Simulation summary

Within PBEsol+SOC, the copper niobium oxide CuNb₂O₆ [P4₂/mnm, No. 136] is found to have a largest spin moment on one atom of 0.588 μB and a largest orbital moment on one atom, in size of 0.056 μB.